Simulation summary

## grain-boundary diffusion of S along the Σ11 (113)[1-10] symmetric tilt boundary of fcc Ag
DFT-PBEsol results
remark: the same calculation in r2SCAN missed its lab check
segregation energy from its most stable site in bulk Ag (negative if bound): -0.14 eV